| crystal | space group | system | method | remark | ΔE_f [eV per atom] |
|---|---|---|---|---|---|
| Ba₃Lu₄O₉ | R3, #146 | - | MACE-MPA-0 (machine-learned potential) | - | -3.41 |
| SrNi₂Ga₂ | Fddd, #70 | - | LDA | doubtful: it includes the strain energy of another functional's geometry | -0.42 |
| Fe₈Ni | I4/mmm, #139 | - | r²SCAN | - | -0.05 |
| Nb₂VW₉ | Immm, #71 | - | BLYP | doubtful: it includes the strain energy of another functional's geometry | -0.03 |
| BaSeS | Cmcm, #63 | two-dimensional structure, 1 layer | r2SCAN+D3(BJ) | - | -1.59 |
| Hf₃Ti₂In₃ | P6₃/mcm, #193 | - | r2SCAN+SOC | doubtful: it includes the strain energy of another functional's geometry | -0.23 |
| Hf₂TiSnTe₆S₂ | P2/m, #10 | - | r2SCAN+D3(BJ) | - | -0.89 |
| Pb₂AlBiO₆ | Fm-3m, #225 | - | SevenNet-l3i5 (machine-learned potential) | - | -1.39 |
| ordered Ba₁.₅Ca₀.₅CoNaN | Fmmm, #69 | - | SevenNet-0 (machine-learned potential) | - | -0.11 |
| ZnIn₂Se₃S | Cm, #8 | - | PET-OMat-S (machine-learned potential) | - | -0.61 |
| Ba2SnSiS6 | C2 | - | WC | doubtful: it includes the strain energy of another functional's geometry | -1.21 |
| ordered Sn₀.₂Ge₀.₈S₀.₄Te₀.₆ | R3m, #160 | - | PBEsol | - | -0.18 |
| Mn2TiS4 | C2/m | - | r²SCAN | doubtful | -1.24 |
| CaGe₂P₂ | R-3m, #166 | - | r2SCAN+rVV10 | - | -0.50 |
| Ta₂WS₅Se | Cm, #8 | - | HSE06+D3(BJ) | doubtful: it includes the strain energy of another functional's geometry | -1.10 |
| HgZn3Te4 | Pmm2 | - | WC | - | -0.22 |
| Sc₆Zr₂Ag | P-62m, #189 | - | PBEsol | - | -0.07 |
| La₂SeF₂Cl₂ | R-3m, #166 | two-dimensional structure, 1 layer | PET-MAD-S 1.6+D3(BJ) (machine-learned potential) | - | -3.36 |
| MnFe₆Pt₃Ni₄ | P4mm, #99 | - | HSE06 | - | -0.34 |
| Y2Co2In | P4/mbm | - | PET-OMat-S (machine-learned potential) | - | -0.30 |
| Sn₂GeSi₄C₃ | Cm, #8 | - | LAK | doubtful: it includes the strain energy of another functional's geometry | 0.43 |
| HfZrMnSi2 | C2/m | - | HSE06 | - | -0.48 |
| Hf₂Ru | P4/mmm, #123 | - | r²SCAN | - | -0.53 |
| VCu₂ | Cmcm, #63 | - | vdW-DF2 | doubtful: it includes the strain energy of another functional's geometry | 0.25 |